DFT results

When Li3Ba2AgTe4 (space group Pmc2_1) is calculated with an optimally tuned hybrid (PBE-based, with a spin-orbit correction), the computed difference between the minimum direct gap and the fundamental gap with the optimally tuned hybrid functional is 0.00 eV.